Calculated properties

Formula	Symmetry	Case	Functional	Remark	Result
Ca-Ti co-doped wurtzite GaN with 25% Ca and 25% Ti on the cation sites	-	fully relaxed Ga$_{24}$Ca$_{12}$Ti$_{12}$N$_{48}$ supercell, one special quasi-random structure	DFT-LDA	the same calculation in r2SCAN+rVV10 missed its lab check	ε$_{∞}$,⊥ 6.64; high-frequency relative permittivity ε$_{∞}$ along c 6.72
a-HfO$_{2}$ (6.7 OH/nm²)	-	surface Hf atom (bonded to 7 O; 2.6 Å below the adsorbate-free surface's top heavy atom) beside intact adsorbed Sn(NMe2)4, at a coverage of 0.84/nm²	HSE06 ΔSCF on r2SCAN+rVV10 geometries	its lab check passed, but had no case like this; one small patch, and a learned potential made the glass; at best metastable, as a reacted form is lower; a bond of the surface opens; less sure for a transition metal in a compound	Hf 4f7/2 chemical shift referenced to the substrate's own Hf 4f7/2 line 0.63 eV
InGaZnO4	P2/m	Al on Ga's site next to a vacancy of O, Ga and Zn ordered in rows, charge 0, on the O site with 2 Ga at 1.88 to 2.15 Å and 2 Zn at 1.97 Å, atom: Al with 4 O at 1.76 to 1.78 Å, part of the defect	r2SCAN ΔSCF	such values missed their lab check, which had only other elements	Al 2p BE shift referenced to the aluminum-on-gallium defect with charge 0 -0.18 eV; initial-state term of ΔE$_{B}$(Al 2p) (reference: Al on the Ga site, defect charge 0) -0.19 eV; final-state contribution to the Al 2p core-level shift relative to Al on the Ga site in charge state 0 0.01 eV
initially bare bixbyite In$_{2}$O$_{3}$(111) surface after replacement of 3.4 O/nm² with F (2 F per O replaced)	-	reaction O(surface) + 2 HF(g) → 2 F(surface) + H2O(g), 1.78 nm² surface cell	rev-vdW-DF2//r2SCAN+rVV10	not checked against measurements; a rebuilt layer, which a real surface needn't reach	mean energy change of the reaction on going from zero to this coverage -1.52 eV; average ΔE of reaction over the coverage range from 1.7 per nm² to the present coverage -1.13 eV